{"compound": "an extra Mg atom in amorphous La2Si2O7", "system": "mean over cells' lowest sites", "method": "DD-PBE0 on r2SCAN geometries", "remark": "not checked against measurements; a learned potential made the glass; a charge between them is left out, as it didn't stay on the guest", "transition level ε(+2/0) measured from the VBM [eV]": 5.48}
{"compound": "beta-Ga2O3", "space_group": "C2/m", "system": "Be on Ga's site next to Fe on Ga's site, in its lowest form at each charge", "method": "DFT (r2SCAN)", "remark": "not checked against measurements", "transition level ε(0/-1) measured from the VBM [eV]": 1.07, "pressure coefficient of the (0/-1) transition level relative to the valence band maximum [meV/GPa]": 7, "d[E_C − ε(0/-1)]/dP [meV/GPa]": 38}